When Al₃BP₄ (space group P6₃mc) is calculated with r2SCAN meta-GGA, the average volume per atom is 18.1 A^3/atom. We ran r2SCAN meta-GGA on AlC₄Y (space group I4₁/amd) and found that its average volume per atom is 12.6 A^3/atom.